DFT results

1. ZrTiCl2F2 (P-6m2), 1 + 1 superlattice: DFT (PBE) theoretical Eg 0.00 eV
2. AlGaN2 (P3m1), 1 + 1 superlattice: DFT-LDA theoretical Eg 2.77 eV
3. C15 YIr2 (Fd-3m): rSCAN theoretical Eg 0.00 eV; vs measured: band gap 0 eV (a metal, no gap)
4. ordered Al₀.₅In₀.₅BN₂ (P3m1), 1 + 1 superlattice: RPBE theoretical Eg 0.93 eV